According to DFT-r2SCAN, Fe2Ga3 [No. 164] has a ΔHf of -0.10 eV/atom. According to DFT-HSE06, the KPPb(11-20) surface [No. 186] (8.3 Å thin film) has a calculated lowest direct bandgap of 0.928 eV. At the DFT-HSE06 level, Sc4CSeS2 [Cmmm] shows a calculated VBM–CBM gap of 0.00 eV. According to DFT-r2SCAN, a neutral W(Rh) center (site 2 of 3) in Rh3W [No. 12] (32-site supercell) has an avg. 1NN radial relaxation around the defect (+ outward, − inward) of 0.005 Å and a greatest distance moved by any host atom of 0.058 Å.